Simulation summary

At the MPB, on r2SCAN+rVV10 with the gap of HSE06 level, ordered Mg₀.₂₅Cd₀.₇₅S (space group #215) shows a minimum center-to-center spacing of two waveguides at a wavelength of 1550 nm of 2024 nm.

According to MPB, on r2SCAN+rVV10 with the gap of HSE06, AgHgSBr (space group #51) has a minimum center-to-center spacing of two waveguides at a wavelength of 1550 nm of 1786 nm.

At the MPB, on r2SCAN with the gap of HSE06 level, chalcopyrite LiAlTe₂ shows a minimum center-to-center spacing of two waveguides at a wavelength of 1550 nm of 1730 nm.

At the MPB, on r2SCAN+rVV10 with the gap of HSE06 level, KNaSe (space group #62) shows a minimum center-to-center spacing of two waveguides at a wavelength of 1550 nm of 2625 nm.

According to MPB, on r2SCAN with the gap of HSE06, chalcopyrite AgGaTe₂ has a minimum center-to-center spacing of two waveguides at a wavelength of 1550 nm of 1161 nm.

At the MPB, on r2SCAN with the gap of HSE06 level, Sn₂Sb₂Se₅ (space group #62) shows a minimum center-to-center spacing of two waveguides at a wavelength of 1550 nm of 717 nm.

At the MPB, on r2SCAN with the gap of HSE06 level, Mg2HgTe3 (space group Cmc21) shows a minimum center-to-center spacing of two waveguides at a wavelength of 1550 nm of 1535 nm.

At the MPB, on r2SCAN+rVV10 with the gap of HSE06 level, ordered CdSiAs₀.₅P₁.₅ (space group #5) shows a minimum center-to-center spacing of two waveguides at a wavelength of 1550 nm of 1147 nm.

At the MPB, on r2SCAN with the gap of HSE06 level, AgCuZnSiTe₄ (space group #82) shows a minimum center-to-center spacing of two waveguides at a wavelength of 1550 nm of 1145 nm.